Calculated properties

LAK ΔSCF on r2SCAN geometries gives a Hf atom (bonded to 6 O at 2.05 to 2.42 Å and 1 N at 2.10 Å; bonded to the added N; 3.0 Å into the amorphous HfO2 from the electrode's outer plane) at N on O's site (1.3 Å outside the electrode's outer plane) in a stack of amorphous HfO2 between W(110) electrodes with 6.2 more O per nm² (remark: atoms' shifts narrowly missed their lab check; one small model of the interface; the stack has a lower, rebuilt form; a final state screened by an electron from the metal, up to 1 eV under the poorly screened one; the oxide's binding energies are probably too high) an offset of the solid's Fermi-referenced Hf 4f binding energy from the vacuum-referenced Hf 4f ionization energy of gaseous HfF₄ of -8.94 eV.

r2SCAN ΔSCF gives a Hf atom (bonded to 5 O at 1.97 to 2.30 Å and 1 B at 2.58 Å; bonded to the added B; 2.6 Å into the monoclinic HfO2(001) from the electrode's outer plane) at interstitial B (0.6 Å outside the electrode's outer plane) in a stack of (001)-oriented monoclinic HfO₂ between (001)-oriented Ti₃AlC electrodes (remark: atoms' shifts narrowly missed their lab check; one small model of the interface; the stack's own moments are left out; a final state screened by an electron from the metal, up to 1 eV under the poorly screened one; the oxide's binding energies are probably too high) an offset of the solid's Fermi-referenced Hf 4f binding energy from the vacuum-referenced Hf 4f ionization energy of gaseous HfF₄ of -8.99 eV.

r2SCAN ΔSCF predicts that a Hf atom (bonded to 1 H at 2.00 Å and 5 O at 2.01 to 2.27 Å; bonded to the added H; 3.4 Å into the amorphous HfO2 from the electrode's outer plane) at interstitial H (1.8 Å into the amorphous HfO2 from the electrode's outer plane) in a stack of TaN(001)/amorphous HfO₂/TaN(001) with an excess of 4.8 O atoms nm⁻² (remark: atoms' shifts narrowly missed their lab check; one small model of the interface; the stack has a lower, rebuilt form; a final state screened by an electron from the metal, up to 1 eV under the poorly screened one; the oxide's binding energies are probably too high) has an offset of the solid's Fermi-referenced Hf 4f binding energy from the vacuum-referenced Hf 4f ionization energy of gaseous HfF₄ of -8.15 eV.